Calculated properties

We ran SCAN on BaPb4Se5 (space group Immm, #71) (remark: doubtful: it includes the strain energy of another functional's geometry) and found that its formation enthalpy is -0.9 eV/atom.
When Ag5Pt5Sn2 (space group Pmmm) is calculated with GGA-PBEsol, the formation enthalpy is -0.1 eV/atom.
When HfZr2STe5 (space group Cm, #8) is calculated with r2SCAN+D3(BJ), the formation enthalpy is -1.2 eV/atom.
When CoPdSi4 (space group R-3m) is calculated with r2SCAN+rVV10 (remark: doubtful: it includes the strain energy of another functional's geometry), the formation enthalpy is -0.3 eV/atom.